Computed values

La2 Mg1 O6 Si1 [R-3, rhombohedral] by SCAN → hole effective mass (harmonic mean over directions) 1.799 m_0
lead(II) iodide, two-dimensional structure, +1% equibiaxial in-plane strain by WC → hole effective mass (harmonic mean over directions) 1.207 m_0, energy relative to the unstrained structure 0.670 meV atom⁻¹, average in-plane stress (tensile positive) 0.180 N/m
Be1 Cd3 S2 Te2 [Pm, monoclinic], biaxial ε∥ = -0.75%, (001) plane by PBEsol → hole effective mass (harmonic mean over directions) 0.225 m_0, energy relative to the unstrained structure 1.026 meV atom⁻¹, ⟨σ∥⟩ (tension positive) -0.706 GPa
Cs1 La1 O6 Sn2 [P4/mmm, tetragonal], uniaxial [001] strain of -1.5%, laterally clamped by r2SCAN (remark: doubtful) → hole effective mass (harmonic mean over directions) 2.014 m_0
Mg2 O6 Sb1 Y1 [R3, rhombohedral] by WC (remark: doubtful) → hole effective mass (harmonic mean over directions) 3.436 m_0
Al2 Ga2 S5 Se1 [C2, monoclinic] by PBEsol → hole effective mass (harmonic mean over directions) 0.610 m_0, isotropic shear modulus μ (Hill approximation) 40.90 GPa, Hill-averaged Young's modulus 107.1 GPa, isotropic Poisson ratio (VRH) 0.309, polycrystalline longitudinal sound velocity 6.102 km s⁻¹
C10H12O8 [P-1, triclinic], at 2 gigapascals by LDA (remark: doubtful) → hole effective mass (harmonic mean over directions) 4.324 m_0
IrSbP [P21/c] by TASK (remark: doubtful) → hole effective mass (harmonic mean over directions) 0.326 m_0
Pt2 Se6 Zr1 [C2/m, monoclinic], biaxial ε∥ = -1.2%, (001) plane by TM → hole effective mass (harmonic mean over directions) 0.522 m_0
Bi1 O6 Ra1 Sb1 Sr1 [F-43m, cubic] by r2SCAN → hole effective mass (harmonic mean over directions) 0.638 m_0
silane [I-43m, cubic], at 1 gigapascals by LDA → hole effective mass (harmonic mean over directions) 0.795 m_0
cubic double perovskite ScPb2TaO6 by PBEsol → hole effective mass (harmonic mean over directions) 0.460 m_0
NaBrF6 [R-3m] by PBEsol → hole effective mass (harmonic mean over directions) 4.056 m_0
calcium peroxide [Pa-3, cubic] by r²SCAN+D4 → hole effective mass (harmonic mean over directions) 1.951 m_0
Mg4Zn2S3Te3 [P3m1], at 3 GPa by PBEsol → hole effective mass (harmonic mean over directions) 0.357 m_0
Bi4SeSTe4 [C2/m], C2/m order with 100% unlike pairs by rev-vdW-DF2 → hole effective mass (harmonic mean over directions) 0.126 m_0, E − E(Pm ordering) 0.283 meV atom⁻¹
Ac1 Bi1 K2 Te4 [P2/m, monoclinic] by PBEsol → hole effective mass (harmonic mean over directions) 0.527 m_0
Au1 K3 O2 Rb2 Te1 [P-4m2, tetragonal] by LDA → hole effective mass (harmonic mean over directions) 1.620 m_0
Se5 Sn3 Te1 [R3, rhombohedral] by r²SCAN+D3(BJ) → hole effective mass (harmonic mean over directions) 0.711 m_0
Ca2 I1 Sb1 [P3m1, trigonal] by PBEsol (remark: doubtful) → hole effective mass (harmonic mean over directions) 0.811 m_0
P2 S2 Se1 [R-3m, rhombohedral] by HLE17 → hole effective mass (harmonic mean over directions) 0.525 m_0
C6Al2Cl10N2S4 [P-1], at 1.5 GPa by HISS (remark: doubtful) → hole effective mass (harmonic mean over directions) 3.897 m_0
As1 Cl2 Sb1 Te2 [Cm, monoclinic] by LDA → hole effective mass (harmonic mean over directions) 0.601 m_0
C5H3I2N [Fmm2], +1.5% uniaxial strain along [100], other dimensions held by rVV10 → hole effective mass (harmonic mean over directions) 0.973 m_0, energy relative to the unstrained structure 0.201 meV atom⁻¹, applied uniaxial stress (σ > 0 for tension) 0.265 GPa